DFT results

* NbP (niobium phosphide) (Pnma, No. 62), in the unit cell of WP: DFT-HSE06 DOS near EF (about ±0.2 eV) 0.242 states/eV per atom
* Ti2CAs (P63/mmc, No. 194): LDA (VWN) DOS near EF (about ±0.2 eV) 0.637 states/eV per atom
* Ir3Ge (I4/mcm): MS1 DOS near EF (about ±0.2 eV) 0.526 states/eV per atom
* CoB (cobalt monoboride) (Pnma, No. 62), (010)-plane biaxial strain: -3%: TM DOS near EF (about ±0.2 eV) 0.165 states/eV per atom, E_strain 24.50 meV/atom, average in-plane stress (σxx + σyy)/2 (tensile > 0) -18.07 GPa
* LaPtNiSn (R3m, No. 160): DFT-PBEsol DOS near EF (about ±0.2 eV) 0.608 states/eV per atom, ⟨vF⟩ 4.577 10⁵ m/s, Hill-averaged shear modulus GH 32.74 GPa, polycrystalline Young's modulus (Hill) 87.98 GPa, second-order elastic constant C11 165.3 GPa, second-order elastic constant C12 87.68 GPa
* BaRhGeSi2 (I4mm, No. 107): DFT-HSE06 DOS near EF (about ±0.2 eV) 0.332 states/eV per atom, Hill-averaged shear modulus GH 38.76 GPa, polycrystalline Young's modulus (Hill) 102.2 GPa, second-order elastic constant C11 128.5 GPa, second-order elastic constant C12 93.51 GPa, second-order elastic constant C13 65.32 GPa
* Ba2CdIn (Fm-3m, No. 225), in the unit cell of Ba2ZnIn: DFT (LDA) DOS near EF (about ±0.2 eV) 0.646 states/eV per atom, ⟨vF⟩ 5.547 10⁵ m/s
* HgNi (Pm-3m, No. 221), (001)-plane biaxial strain: -2.25%: DFT-PBEsol DOS near EF (about ±0.2 eV) 0.605 states/eV per atom, ⟨vF⟩ 5.355 10⁵ m/s, E_strain 1.568 meV/atom, average in-plane stress (σxx + σyy)/2 (tensile > 0) -0.386 GPa